{"compound": "CrRuIrGa", "space_group": "R3m, No. 160", "system": "[1-100] axis strained uniaxially by -1%", "method": "HSE06 hybrid DFT", "remark": "doubtful: the result may have an error that comes from the set-up or the analysis", "largest spin moment on one atom [μB]": 2.642}